With vdW-DF3-opt1, we obtain for Y replacing W (Y_W) in delta-tungsten mononitride [P-6m2] (1 out of 18) (remark: doubtful: the cells may differ in a second way, such as a distortion that only some of them made, so their differences needn't come from the stated change) an electronic density of states near the Fermi level (within about 0.4 eV) of 0.420 states/eV per atom.